DFT results

Crystal  Space group  Method  Remark  Result
KAg3F4  Pm-3n  r2SCAN  -  electron effective mass m* 0.54 m0
BaAlGe (barium aluminum germanide)  P6̄m2  r2SCAN  -  single-crystal elastic constant C11 112 GPa; single-crystal elastic constant C12 28.9 GPa; single-crystal elastic constant C13 21.3 GPa; single-crystal elastic constant C33 77.2 GPa; single-crystal elastic constant C44 36.2 GPa
CoPtP (cobalt platinum phosphide)  P4/nmm  r2SCAN  -  electronic density of states at the Fermi level N(E_F) 0.24 per eV per atom
Sc2MgZn3  P4/mmm  r2SCAN  -  bandwidth of hyperbolic dispersion 0.00 eV; interband ε_2 averaged over 800–2500 nm 39
C₁₃H₁₃ClN₂O₃  P2₁  r2SCAN+rVV10 shifted to the HSE06 gap  -  E_onset (direct absorption, α = 1/μm) 3.74 eV; computed absorption edge offset above E_g 0.09 eV; E_onset (direct absorption, α = 10/μm) 4.03 eV; absorption coefficient at 589 nm from direct transitions 0.00 per μm; maximum theoretical PV efficiency for a 0.5-micrometer-thick absorber (direct absorption only) 0.4 %
Na₂PdCl₅ (sodium palladium chloride)  Cmcm  r2SCAN+rVV10  -  volume-normalized absorption cross section of a small nanosphere in water (400–700 nm) 13 μm²/μm³; volume-normalized absorption cross section of a small nanosphere in water (700–1350 nm) 20 μm²/μm³
Hf4AuGa3  Pmm2  r2SCAN  -  volume 18.9 A^3/atom
CuInHfS₃ (copper indium hafnium sulfide)  P2₁/m  r2SCAN  -  electron occupation of the 3p subshell per sulfur atom 4.7; mean energy of the filled sulfur 3p states measured from the valence band edge -3.57 eV
Ba₂AuSi₂ (barium gold silicide)  C2/m  r2SCAN  -  unscreened plasma energy of the conduction electrons 1.77 eV; lowest unscreened intraband plasma energy over electric-field directions 1.08 eV; ħω of the lowest plasmon 10.78 eV; solar-weighted absorptance of an optically thick sample 57 %; visible transmittance T_vis at a film thickness of 10 nm 36 %; bandwidth of hyperbolic dispersion 0.00 eV
intermetallic Mg₂In₅  I4/mmm  r2SCAN  -  bandwidth of hyperbolic dispersion 0.00 eV; interband ε_2 averaged over 800–2500 nm 56
ordered W₀.₅Mo₀.₅Be₂  P3̄m1  r2SCAN  -  computed band-gap energy 0.00 eV
Rb₂Na₂ZrTe₄ (rubidium sodium zirconium telluride)  C222  r2SCAN+rVV10  -  electron occupation of the 4p subshell per rubidium atom 6.0; mean energy of the filled rubidium 4p states measured from the valence band edge -11.42 eV; electron occupation of the 4d subshell per zirconium atom 2.9; electron occupation of the 5s subshell per tellurium atom 1.8; mean energy of the filled tellurium 5s states measured from the valence band edge -9.95 eV; electron occupation of the 5p subshell per tellurium atom 4.9
Tl₃Mn₂SnCl₉ (thallium manganese tin chloride)  P3̄m1  HSE06  -  computed smallest direct gap 3.67 eV; computed band gap including spin-orbit coupling 3.21 eV
C₂₁H₁₄BrClN₂  P1̄  r2SCAN+rVV10  -  E_f 0.03 eV/atom
intermetallic YRuIn  P6̄2m  r2SCAN  -  partial DOS of Y 4d states at E_F per eV and Y atom 0.59; partial DOS of Ru 4d states at E_F per eV and Ru atom 1.08; partial DOS of In 5s states at E_F per eV and In atom 0.097; partial DOS of In 5p states at E_F per eV and In atom 0.55
Ca₂BiMnO₆ (calcium bismuth manganese oxide)  C2/m  r2SCAN+U  -  effective hole mass along a direction tilted 17° from the normal to the b–c plane 1.8 m0; m_h* (∥ b) 2.3 m0; hole eff. mass (17° from c) 5.1 m0
intermetallic Pd₅AgBi₂  I4/mmm  r2SCAN  -  electronic density of states at the Fermi level N(E_F) 0.38 per eV per atom
La2MnCrO6  P21/c  r2SCAN+U  -  unsigned quadrupole coupling constant (QCC) of Mn 51.2 MHz; highest Mn NQR frequency 15.3 MHz; V_zz(Cr) 2.36 ×10²¹ V/m²; Cr-site field-gradient asymmetry parameter 0.45; unsigned quadrupole coupling constant (QCC) of Cr 8.55 MHz; highest Cr NQR frequency 4.42 MHz
intermetallic Sc₄Zn₂Al₅  P2/m  r2SCAN  -  volume 18.4 A^3/atom
intermetallic ZrNb₅  Cmmm  r2SCAN  -  plasma frequency ω_p 6.30 eV; Fermi-surface rms average of v_F 4.32 ×10⁵ m/s; ρ_0 × λ 5.78 ×10⁻¹⁶ Ω m²; plasma frequency along the direction where it is lowest 5.21 eV; ω_p,max 6.84 eV; resistivity scaling figure of merit ρλ for the best axis 4.88 ×10⁻¹⁶ Ω m²
CLiN  Pnma  r2SCAN shifted to the HSE06 gap  -  E_onset (direct absorption, α = 1/μm) 7.52 eV; computed absorption edge offset above E_g 0.21 eV; E_onset (direct absorption, α = 10/μm) 7.64 eV; absorption coefficient at 589 nm from direct transitions 0.00 per μm; maximum theoretical PV efficiency for a 0.5-micrometer-thick absorber (direct absorption only) 0.0 %
intermetallic Sr₂PdZn₇  P4̄m2  r2SCAN  metallic, and in good metals electrons carry most of the heat  bulk-to-shear modulus ratio 3.27; longitudinal sound velocity v_L 3.70 km s⁻¹; shear sound velocity 1.72 km s⁻¹; Debye-averaged speed of sound 1.94 km s⁻¹; characteristic Debye temperature Θ 213 K; lower limit of lattice thermal conductivity 0.54 W/(m·K)
NiC₄O₄·4H₂O  C2/c  r2SCAN+U+rVV10  -  V_zz(Ni) 0.62 ×10²¹ V/m²; Ni-site field-gradient asymmetry parameter 0.78; unsigned quadrupole coupling constant (QCC) of Ni 2.42 MHz; highest Ni NQR frequency 1.33 MHz
La₃Mg₄Ge₄ (lanthanum magnesium germanide)  Immm  r2SCAN  -  volume-normalized absorption cross section of a small nanosphere in water (400–700 nm) 10 μm²/μm³; volume-normalized absorption cross section of a small nanosphere in water (700–1350 nm) 5.3 μm²/μm³